r2SCAN+rVV10 gives the (010) facet of MgVO<sub>3</sub> (space group Cmcm, no. 63) (thickness t = 20.3 Å) a surface formation energy of 0.98 J/m^2.

r²SCAN gives the (100) facet of α-Sr<sub>2</sub>VO<sub>4</sub> (space group I4/mmm, no. 139) (thickness t = 5.7 Å) a surface formation energy of 1.25 J/m^2.

HSE06 predicts that the (110) facet of MnCo<sub>2</sub>Al (space group Fm-3m, no. 225) (thickness t = 4.0 Å) (remark: doubtful: it includes the strain energy of another functional's geometry) has a surface formation energy of 1.98 J/m^2.

PBEsol gives the (110) facet of Nb<sub>2</sub>CrRuN<sub>2</sub> (space group P4mm, no. 99) (thickness t = 6.4 Å) a surface formation energy of 2.10 J/m^2.

EAM (force field) predicts that the (110) facet of NiCu<sub>4</sub> (space group I4/m, no. 87) (thickness t = 11.9 Å) has a surface formation energy of 2.39 J/m^2.

r²SCAN gives the (10-10) facet of Sc<sub>4</sub>Rh<sub>2</sub>AuCu (space group R-3m, no. 166) (thickness t = 4.0 Å) a surface formation energy of 1.52 J/m^2.

PBEsol gives the (100) surface of TaPd (space group P4/nmm) (6.6 Å film) a surface formation energy of 2.80 J/m^2.

HSE06 predicts that the (100) facet of MnNi<sub>4</sub>Ge (space group C2/m, no. 12) (thickness t = 3.7 Å) (remark: doubtful: it includes the strain energy of another functional's geometry) has a surface formation energy of 1.71 J/m^2.

EAM (force field) gives the (10-11) facet of Cu<sub>7</sub>Al<sub>6</sub> (space group R-3m, no. 166) (thickness t = 4.1 Å) a surface formation energy of 1.39 J/m^2.

LDA gives the (11-20) facet of PbTe (space group P6<sub>3</sub>/mmc, no. 194) (thickness t = 13.5 Å) (remark: doubtful: it includes the strain energy of another functional's geometry) a surface formation energy of 0.48 J/m^2.

HSE06 predicts that the (11-20) facet of KCaBiI<sub>6</sub> (space group P312, no. 149) (thickness t = 11.8 Å) has a surface formation energy of 0.15 J/m^2.

HSE06 gives the (001) surface of ScPtAg (space group P4/nmm) (8.7 Å film) (remark: doubtful: it includes the strain energy of another functional's geometry) a surface formation energy of 1.43 J/m^2.

PET-OMat-S (machine-learned potential) predicts that the (010) facet of Mn<sub>6</sub>Co<sub>5</sub>Ga (space group Cmmm, no. 65) (thickness t = 18.1 Å) has a surface formation energy of 2.33 J/m^2.

PBEsol gives the (100) facet of V<sub>5</sub>Al<sub>3</sub> (space group I-4m2, no. 119) (thickness t = 9.2 Å) a surface formation energy of 2.42 J/m^2.

r²SCAN gives the (001) facet of HfMoGe (space group Pnma, no. 62) (thickness t = 4.1 Å) a surface formation energy of 2.34 J/m^2.

r2SCAN+SOC gives the (110) surface of Ba2SrMg (space group P4mm) (6.0 Å film) (remark: doubtful: it includes the strain energy of another functional's geometry) a surface formation energy of 0.35 J/m^2.